Simulation summary

compound; case; method; remark; ¹⁷O QCC (C_Q) [MHz]; electric field gradient asymmetry parameter
low-density a-InGaZnO4 model with ρ = 5.24 g·cm⁻³; "O atom (neighbours Ga at 1.84 Å (which has 4 O), Ga at 1.96 Å (5 O), In at 2.11 Å (5 O); 2.43 Å from the defect) at an O vacancy (charge +2; the missing O was bonded to 1 In, 1 Ga and 1 Zn; nearest metals In at 2.5 Å, Zn at 2.7 Å, Ga at 2.8 Å, Zn at 3.0 Å and In at 3.1 Å)"; HSE06 on r2SCAN geometries; "such values missed their lab check; a learned potential made the glass"; 3.14; 0.25